DFT results

α-cristobalite SiO2(101) surface with 4.9 single silanol groups/nm², reaction O-WCl5* + NH3 → O-WCl4(NH2)* + HCl (co-reactant's ligand exchange; following O-H* + WCl6 → O-WCl5* + HCl; the grafted W is bonded to one O of the surface), cell area 1.63 nm² by r²SCAN+rVV10 → equilibrium length of the product's newly created W-N bond 1.93 Å, equilibrium length of the product's newly created H-O bond 0.97 Å